| Crystal | Space group | Theory | Result |
|---|---|---|---|
| monoclinic Ti4SnBi | C2/m, No. 12 | r2SCAN | resistivity × MFP, worst axis 29.2 ×10⁻¹⁶ Ω m²; degree of transport spin polarisation 13 % |
| orthorhombic WNi6Sb | Pmm2, No. 25 | r2SCAN | resistivity × MFP, worst axis 17.5 ×10⁻¹⁶ Ω m² |
| trigonal RhIr2O6 | P321, No. 150 | r2SCAN | resistivity × MFP, worst axis 53.4 ×10⁻¹⁶ Ω m²; degree of transport spin polarisation 5 % |
| tetragonal Ba3Ag2 | I4/mmm, No. 139 | r2SCAN+rVV10 | resistivity × MFP, worst axis 22.3 ×10⁻¹⁶ Ω m² |
| monoclinic TaV5C6 | C2/m, No. 12 | r2SCAN | resistivity × MFP, worst axis 13.8 ×10⁻¹⁶ Ω m² |
| rhombohedral ordered Ba0.25Sr0.75Mg2 | R3m, No. 160 | r2SCAN | resistivity × MFP, worst axis 20.7 ×10⁻¹⁶ Ω m² |
| orthorhombic MnFe5Rh6 | Cmmm, No. 65 | r2SCAN | resistivity × MFP, worst axis 17.1 ×10⁻¹⁶ Ω m²; degree of transport spin polarisation 67 % |
| orthorhombic Y11Co4Al9 | Cmmm, No. 65 | r2SCAN | resistivity × MFP, worst axis 103 ×10⁻¹⁶ Ω m² |
| orthorhombic Sc2Ru3Ga3 | Pmmm, No. 47 | r2SCAN | resistivity × MFP, worst axis 19.5 ×10⁻¹⁶ Ω m² |
| tetragonal Nb2VPd | P4/mmm, No. 123 | r2SCAN | resistivity × MFP, worst axis 8.48 ×10⁻¹⁶ Ω m² |
| tetragonal TbNiSb2 | P4/nmm, No. 129 | r2SCAN | resistivity × MFP, worst axis 36.7 ×10⁻¹⁶ Ω m² |
| orthorhombic Sr2Pt5Ge4 | Fmmm, No. 69 | r2SCAN | resistivity × MFP, worst axis 29.9 ×10⁻¹⁶ Ω m² |